compound, symmetry, case, functional, remark, result
Mg2Ti3Pt21Cu2, R-3m, -, DFT (r2SCAN), -, mass per unit volume 17.62 g/cc; E_compound − E_competing phases 19 meV per atom; cohesion energy 5.80 eV per atom; density of states at the Fermi level 0.78 per eV per atom
HoIr, Pm-3m, -, DFT (r2SCAN), 4f moments left out; the magnetic order is undecided, net magnetic moment μ 0.00 Bohr magnetons per atom
GaTaTe, P4/nmm, -, DFT (r2SCAN), -, atomic volume 21.8 A^3/atom
bcc elemental iron(1 1 0), Im-3m, -, RPBE, -, DFT-RPBE adsorption energy E_ads of H -0.58 eV; RPBE adsorption energy of CO -1.63 eV; RPBE-calculated ΔE_ads(H) − ΔE_ads(CO) 1.04 eV
MgBeSe2(1 0 2), I-42d, -, DFT (r2SCAN), -, surface energy γ 0.50 J/m2
hafnium carbodiimide, Pbcn, -, DFT (r2SCAN), -, compression modulus 57 GPa
TeSe2, P-3m1, -, r²SCAN+rVV10, -, atomic volume 27.4 A^3/atom
Sc2Pt(0 1 0), Pnma, -, DFT (r2SCAN), -, work function φ 3.47 eV
titanite-type CaSi2O5, C2/c, (100) surface, "DD-RSH-CAM, as a correction to r²SCAN+rVV10", -, ionization energy (IE) calculated with the DD-RSH-CAM hybrid functional 9.20 eV; E_vac − E_CBM (DD-RSH-CAM) 0.16 eV
O3-NaTiO2, -, -, DFT (LDA), -, compression modulus 150 GPa
Li2Mg30Zn8O39, Cmmm, -, HISS, -, calculated HISS band gap 3.72 eV
AgCu2NbTe4, P-42m, -, DFT (r2SCAN), -, mass per unit volume 6.10 g/cc; E_compound − E_competing phases -6 meV per atom; cohesion energy 3.62 eV per atom